formula & symmetry & method & calculated min. direct gap [eV] \\
\hline
Rb$_2$NaAsF$_6$ & Fm$\bar{3}$m & LDA & 4.582 \\